Computed values

When the band of the rock of NH2 bonded to Si (mixed with the Si-N stretch of NH2 bonded to Si; motion of the slab's own bonds; 8 modes per cell) at the reacting site before the step N-H* + HfCl4 → N-HfCl3* + HCl on α-cristobalite SiO2(101) with 4.9 NH2 per nm² (1.6 nm² cell) is calculated with DFT (PBEsol) (remark: such values missed their lab check in r2SCAN+rVV10; one of several forms of this termination), the harmonic wavenumber (intensity-weighted mean) is 909 cm-1. We ran HSE06-D3(BJ) on r2SCAN+rVV10 geometries on one F atom on free-standing graphene with a single C vacancy (remark: barely checked against measurements) and found that its binding energy (at its deepest site, against the free atom, positive if bound) is 4.33 eV and its energy relative to ½ F2 (at its deepest site) is -3.57 eV. We ran optB88-vdW//rev-vdW-DF2 on Cu(hfac)(vtms) adsorbed on Cu(111) (hfac: hexafluoroacetylacetonate, vtms: vinyltrimethylsilane, SiC5H12) (remark: the same calculation in rev-vdW-DF2 missed its lab check on binding energies) and found that its harmonic free energy of adsorption at 10 Pa (200 °C) is -0.22 eV, its harmonic free energy of adsorption at 10 Pa (300 °C) is 0.06 eV and its harmonic free energy of adsorption at 10 Pa (400 °C) is 0.33 eV. We ran LAK on r2SCAN geometries on an O atom (bonded to 2 In and 1 Zn at 1.79 to 2.12 Å) in a-InGaZnO4 at a low density of 5.53 g/cm³ (melt-quench model no. 3, without defects) (remark: such values missed their lab check; a learned potential made the glass) and found that its quadrupole coupling C_Q of ¹⁷O is 4.47 MHz.